Calculated properties

Compound; Symmetry; Functional; Result
Ba2SiS4; P2_1/m, no. 11; HSE06; calculated energy gap 4.17 eV
Sc3Ir2In3; P-62m, no. 189; r2SCAN; formation energy -0.77 eV atom⁻¹